Calculated properties

Within r2SCAN+rVV10, Sr3Ir2Sb3 [Cmcm] is found to have a L* value of 68, a CIE 1976 a* coordinate of 1, a CIELAB yellow-blue coordinate b* of 4 and a C*ab of 4.

Within r2SCAN, Cu1 In2 Zr1 [P4/mmm] is found to have a L* value of 76, a CIE 1976 a* coordinate of -4, a CIELAB yellow-blue coordinate b* of 0.00 and a C*ab of 4.

Within r2SCAN, Ge1 Hf2 Ni1 Si1 [C2/m] is found to have a L* value of 76, a CIE 1976 a* coordinate of -1, a CIELAB yellow-blue coordinate b* of 6 and a C*ab of 6.

Ba2 Bi4 In2 Y1 [C2/m] was studied in r2SCAN+rVV10, where its L* value equals 73, its CIE 1976 a* coordinate equals 0.00, its CIELAB yellow-blue coordinate b* equals -4 and its C*ab equals 4.

Within r2SCAN, Ir1 Mg2 Pd1 [P4/mmm] is found to have a L* value of 84, a CIE 1976 a* coordinate of -1, a CIELAB yellow-blue coordinate b* of 4 and a C*ab of 4.

Within r2SCAN, Al11 Pd1 Sr1 [C2/m] is found to have a L* value of 90, a CIE 1976 a* coordinate of 0.00, a CIELAB yellow-blue coordinate b* of 0.00 and a C*ab of 0.00.

Mn1 Nb1 Ru2 [Fm-3m] was studied in r2SCAN, where its L* value equals 81, its CIE 1976 a* coordinate equals -1, its CIELAB yellow-blue coordinate b* equals -3 and its C*ab equals 3.

Within r2SCAN, Au1 Zn2 Zr2 [C2/m] is found to have a L* value of 78, a CIE 1976 a* coordinate of 2, a CIELAB yellow-blue coordinate b* of 3 and a C*ab of 4.

Within r2SCAN, Mn2 Nb1 Si1 [Fm-3m] is found to have a L* value of 75, a CIE 1976 a* coordinate of -2, a CIELAB yellow-blue coordinate b* of -4 and a C*ab of 4.

Ni2 P2 Zr1 [P-3m1] was studied in r2SCAN, where its L* value equals 72, its CIE 1976 a* coordinate equals 2, its CIELAB yellow-blue coordinate b* equals 1 and its C*ab equals 2.

In1 Sc1 Sr1 [P63/mmc] was studied in r2SCAN, where its L* value equals 76, its CIE 1976 a* coordinate equals 7, its CIELAB yellow-blue coordinate b* equals 7 and its C*ab equals 10.

Within r2SCAN, La3Mg2Ga [Cmmm] is found to have a L* value of 82, a CIE 1976 a* coordinate of -2, a CIELAB yellow-blue coordinate b* of 2 and a C*ab of 3.